Computed values

At the DD-PBE0 on HSE06 geometries level, the complex formed by scandium substituting for gallium and the nitrogen self-interstitial in GaN (gallium(III) nitride) (charge +2, spin 1/2, about Cs symmetry, nucleus: Ga with 4 N at 1.89 to 2.04 Å, 2.04 Å from the atom with the most spin, mean of 2 alike) shows a ⁶⁹Ga quadrupole coupling constant of 67.7 MHz and a spin-up minus spin-down electron count in the atom's Voronoi cell of 0.034 electrons.